Computed values

Mg2Sc2Au3Zn (P-4m2), In_{Mg}, 1 of 8 replaced; HSE; density of states within about 0.4 eV of the Fermi level: 0.390 states/eV per atom
Ti3B2 (P4/mbm), C_{i}⁰, 30-atom host supercell; GGA-PBEsol; density of states within about 0.4 eV of the Fermi level: 0.850 states/eV per atom